First-principles data

HfTi₂Cu₃Ga₃ (Amm2) / WC (remark: doubtful: it includes the strain energy of another functional's geometry) / ΔEf: -0.33 eV per atom
YLu₃Cu₄C₄ (I-42m) / PET-OMat-S (machine-learned potential) / bulk modulus B0: 122 GPa
ordered Sn₀.₅Si₀.₄Ge₀.₁ (Cm) / optB88-vdW (remark: doubtful: it includes the strain energy of another functional's geometry) / mixing enthalpy with respect to Cm SnGe and Cm SnSi: 11.10 meV/atom
MgHgS2, (010) film, about 9 Å thick (on the ordered crystal's own axes), with Pb for the outermost Hg / HISS+SOC / electron affinity: 4.58 eV
barium disilicide (BaSi₂) (C2/m) / MS1 / N(E) within ~0.2 eV of EF: 0.326 states/eV per atom
(100) LiCaBi surface (Pnma), 11.5 Å thick / r²SCAN (remark: doubtful: the cell's symmetry or starting geometry may have kept it from a lower structure) / VBM depth below vacuum: 3.50 eV
ordered In₀.₆Ga₀.₄P (Imm2), neutral Cu at an interstitial site, 30 atoms per supercell, pure elements as reference / LDA (remark: doubtful: it includes the strain energy of another functional's geometry) / defect formation enthalpy ΔHf: 1.62 eV
AuTlS₂ (P4/mbm), Si-for-Tl substitution, 1/8 substitution / revTPSS (remark: doubtful: it includes the strain energy of another functional's geometry) / substitution energy E_sub: 2.68 eV
(100) HfPdCuSi₂ surface (I-4m2), 3.8 Å thick / GGA-PBEsol / surface energy γ: 2.01 J/m²
HfCuAl₂ (P4/mmm) / optB88-vdW / N(E) within ~0.4 eV of EF: 0.363 states/eV per atom
Cd2SeTe (Pmc21), Sb substituting for Se, 1 in 8 / PET-OMat-S+D3(BJ) (machine-learned potential) / substitution energy E_sub: 1.82 eV
ordered Zr₀.₅Ti₀.₅O₂ (P-42₁m) / LDA (remark: doubtful: it includes the strain energy of another functional's geometry) / ΔEf: -3.56 eV per atom [measured: ZrTiO4 (Pbcn): formation enthalpy -2024.1 kJ/mol (298 K)]